Simulation summary

With r2SCAN, with faces that PET-OMat relaxed and DFT didn't, we obtain for diamond cubic silicon a formation energy ΔEf of a 5 nm nanocrystal, based on slabs optimized with a machine-learning force field alone of 0.215 eV atom⁻¹.
Calculations on CsRuO3 [P-6m2] with r2SCAN, with faces that PET-OMat relaxed and DFT didn't yield a formation energy ΔEf of a 5 nm nanocrystal, based on slabs optimized with a machine-learning force field alone of -1.376 eV atom⁻¹.